ωB97M-V/SMD//B3LYP-D4 with 12 explicit outer waters plus a DLPNO-CCSD(T) correction found without them run on [Ga(H2O)6]³⁺ + C3H4N2 ⇌ [Ga(C3H4N2)(H2O)5]³⁺ + H2O in water, ligand, in any protonation state: imidazole (remark: the same calculation in ωB97M-V/SMD missed its lab check; the method's mean absolute error on like measurements is 2.3 log units) finished: log K for binding at 25 °C = 5.1
r2SCAN-D4/SMD//B3LYP-D4 with no outer waters run on the aqueous equilibrium [Ni(H2O)6]²⁺ + CH5N ⇌ [Ni(CH5N)(H2O)5]²⁺ + H2O, ligand, in any protonation state: methylamine (remark: the same calculation in ωB97M-V/SMD missed its lab check; the method's mean absolute error on like measurements is 8.8 log units) finished: log K for binding at 25 °C = 5.3
PBE0-D3(BJ)/SMD//B3LYP-D4 with no outer waters run on [Ni(H2O)6]²⁺ + C7H6N2 ⇌ [Ni(C7H6N2)(H2O)5]²⁺ + H2O in water, ligand, in any protonation state: benzimidazole (remark: the same calculation in ωB97M-V/SMD missed its lab check; the method's mean absolute error on like measurements is 8.8 log units) finished: log K for binding at 25 °C = 4.3
r2SCAN-D4/SMD//B3LYP-D4 with 12 explicit outer waters run on displacement of H2O from neutral [BF3(H2O)] by F⁻ in water to give the [BF4]⁻ anion (remark: the same calculation in ωB97M-V/SMD missed its lab check; the method's mean absolute error on like measurements is 1.9 log units) finished: log K for binding at 25 °C = 2.2
ωB97M-V/SMD//B3LYP-D4 with no outer waters run on the aqueous equilibrium [Mn(H2O)6]²⁺ + C2H2N3⁻ ⇌ [Mn(C2H2N3)(H2O)5]⁺ + H2O, ligand, in any protonation state: 1,2,4-triazole (remark: this method missed its lab check; the method's mean absolute error on like measurements is 8.1 log units) finished: log K for binding at 25 °C = 7.8, standard free energy of reaction (ΔG°_r, 25 °C) = -44.8 kJ mol⁻¹
r2SCAN-D4/SMD//B3LYP-D4 with no outer waters run on reaction [Cu(H2O)6]²⁺ + H2PO2⁻ ⇌ [Cu(H2PO2)(H2O)5]⁺ + H2O in aqueous solution, ligand, in any protonation state: hypophosphite (remark: the same calculation in ωB97M-V/SMD missed its lab check; the method's mean absolute error on like measurements is 8.8 log units) finished: log K for binding at 25 °C = 9.1
PBE0-D3(BJ)/SMD//B3LYP-D4 with 12 explicit outer waters run on reaction [Ru(NO3)(H2O)5]²⁺ + NO3⁻ ⇌ [Ru(NO3)2(H2O)4]⁺ + H2O in aqueous solution, ligand, in any protonation state: nitrate (remark: the same calculation in ωB97M-V/SMD missed its lab check; the method's mean absolute error on like measurements is 2.2 log units) finished: log K for binding at 25 °C = -1.7
ωB97M-V/SMD//B3LYP-D4 with 12 explicit outer waters run on the aqueous equilibrium [Fe(NH3)5(H2O)]³⁺ + NH3 ⇌ [Fe(NH3)6]³⁺ + H2O (remark: this method missed its lab check; the method's mean absolute error on like measurements is 1.8 log units) finished: log K for binding at 25 °C = 3.2, standard free energy of reaction (ΔG°_r, 25 °C) = -18.1 kJ mol⁻¹
r2SCAN-D4/SMD//B3LYP-D4 with 12 explicit outer waters run on ligand exchange reaction [Bi(H2O)8]³⁺ + H2PO4⁻ → [Bi(H2PO4)(H2O)7]²⁺ + H2O in water, ligand, in any protonation state: phosphate (remark: the same calculation in ωB97M-V/SMD missed its lab check; the method's mean absolute error on like measurements is 1.9 log units) finished: log K for binding at 25 °C = 2.1
r2SCAN-D4/SMD//B3LYP-D4 with no outer waters run on reaction of [Ca(H2O)9]²⁺ with C2H4NO2⁻ in water to give [Ca(C2H4NO2)(H2O)5]⁺ and 4 H2O, ligand, in any protonation state: glycinate (remark: the same calculation in ωB97M-V/SMD missed its lab check; the method's mean absolute error on like measurements is 8.8 log units) finished: log K for binding at 25 °C = 9.0
ωB97M-V/C-PCM//B3LYP-D4 with no outer waters run on [Ce(H2O)8]³⁺ + NH2OH ⇌ [Ce(NH2OH)(H2O)7]³⁺ + H2O in water, ligand, in any protonation state: hydroxylamine (remark: the same calculation in ωB97M-V/SMD missed its lab check) finished: log K for binding at 25 °C = 2.0
r2SCAN-D4/SMD//B3LYP-D4 with 12 explicit outer waters run on formation of the neutral complex [Sr(C3H2O4)(H2O)6] from [Sr(H2O)9]²⁺ and C3H2O4²⁻ with release of 3 H2O in aqueous solution, ligand, in any protonation state: malonate (remark: the same calculation in ωB97M-V/SMD missed its lab check; the method's mean absolute error on like measurements is 1.9 log units) finished: log K for binding at 25 °C = 1.4